DFT results

## SiTe2(0001)/ZnO(0001)A
r2SCAN+rVV10 results
remark: this method failed a lab check: work of separation
work per unit area to separate the interface into two free surfaces: 0.758 J/m^2

## CaMoO4(001)/CaWO4(001) heterointerface
r2SCAN+rVV10 with HSE06 band edges results
valence band step from CaWO4 to CaMoO4: 0.0895 eV
conduction band step from CaWO4 to CaMoO4: -0.672 eV